[DFT (r2SCAN)] V11CrB8 in P2/m: electronic density of states at the Fermi level N(EF) = 0.24 per eV per atom
[DFT (r2SCAN)] BaPd4F12 in Im-3m: electronic density of states at the Fermi level N(EF) = 0.14 per eV per atom
[DFT (r2SCAN)] MnCo₄In in F4̄3m: electronic density of states at the Fermi level N(EF) = 0.88 per eV per atom
[DFT (r2SCAN)] Sr3Cu4Al2 in C2/m: electronic density of states at the Fermi level N(EF) = 0.47 per eV per atom
[DFT (r2SCAN)] Er₂RuIn in P4/mmm: electronic density of states at the Fermi level N(EF) = 0.36 per eV per atom
[DFT (r2SCAN)] ScZrFe₂Ge₂C in Cm: electronic density of states at the Fermi level N(EF) = 0.34 per eV per atom
[DFT (r2SCAN)] Cr2RuN in R3m: electronic density of states at the Fermi level N(EF) = 0.62 per eV per atom
[DFT (r2SCAN)] Ni₂S in C2/c: electronic density of states at the Fermi level N(EF) = 0.60 per eV per atom
[DFT (r2SCAN)] Au₇GeBi₂ in P4̄m2: electronic density of states at the Fermi level N(EF) = 0.39 per eV per atom
[DFT (r2SCAN)] CuMnSeS in R3m: electronic density of states at the Fermi level N(EF) = 0.49 per eV per atom
[DFT (r2SCAN)] Ho₄RhCd in F4̄3m: electronic density of states at the Fermi level N(EF) = 0.80 per eV per atom
[DFT (r2SCAN)] Y₃Sc₄Ir₄ in Immm: electronic density of states at the Fermi level N(EF) = 0.56 per eV per atom
[DFT (r2SCAN)] CaAg₃F₁₂ in R3̄c: electronic density of states at the Fermi level N(EF) = 0.79 per eV per atom
[DFT (r2SCAN)] Pd12CuAl3 in P4/mmm: electronic density of states at the Fermi level N(EF) = 0.83 per eV per atom
[DFT (r2SCAN)] Ni₁₅ZnSi₄ in P4/mmm: electronic density of states at the Fermi level N(EF) = 0.54 per eV per atom
[DFT (r2SCAN)] YbCr₄Al₈ in I4/mmm: electronic density of states at the Fermi level N(EF) = 0.38 per eV per atom